| compound | case | theory | nearest-neighbor I-Ge distance (charge state +1) [Å] | off-center displacement of I (charge state +1) [Å] |
|---|---|---|---|---|
| orthorhombic germanium(II) selenide | I substitutional on Se (ISe) | r²SCAN+rVV10 | 2.81 | 0.07 |